- AlIr2TiLa in I-4m2, #119: r²SCAN shear modulus 21.0 GPa, elastic modulus (E) 59.9 GPa, Poisson ratio 0.43, ρ_calc 10.3 g/cm3, B 141 GPa, universal anisotropy 1.3
- Zn4Sc3Ge2 in P-62m, #189: r²SCAN shear modulus 69.8 GPa, elastic modulus (E) 169 GPa, Poisson ratio 0.21, ρ_calc 5.93 g/cm3, B 97.6 GPa, universal anisotropy 0.28
- IrMo2B2 in Pnnm, #58: r²SCAN shear modulus 156 GPa, elastic modulus (E) 403 GPa, Poisson ratio 0.29, ρ_calc 12 g/cm3, B 326 GPa, universal anisotropy 0.41
- PdIr3Ca2Ge4 in P-4m2, #115: r²SCAN shear modulus 30.3 GPa, elastic modulus (E) 84.5 GPa, Poisson ratio 0.40, ρ_calc 9.64 g/cm3, B 133 GPa, universal anisotropy 0.54
- AlIn2La6 in P-62m, #189: r²SCAN shear modulus 14.2 GPa, elastic modulus (E) 38.1 GPa, Poisson ratio 0.34, ρ_calc 5.94 g/cm3, B 39.6 GPa, universal anisotropy 0.24
- Ru5Zr2HfSi2 in P4/mbm, #127: r²SCAN shear modulus 118 GPa, elastic modulus (E) 301 GPa, Poisson ratio 0.27, ρ_calc 9.76 g/cm3, B 218 GPa, universal anisotropy 0.09
- Gd4MgIr in F-43m: r²SCAN shear modulus 25.1 GPa, elastic modulus (E) 65.4 GPa, Poisson ratio 0.30, ρ_calc 8.43 g/cm3, B 55.7 GPa, universal anisotropy 0.00
- CuAsTe3 in Cmc2_1, #36: r²SCAN+rVV10 shear modulus 13.2 GPa, elastic modulus (E) 36.5 GPa, Poisson ratio 0.38, ρ_calc 6.22 g/cm3, B 51.1 GPa, universal anisotropy 3.1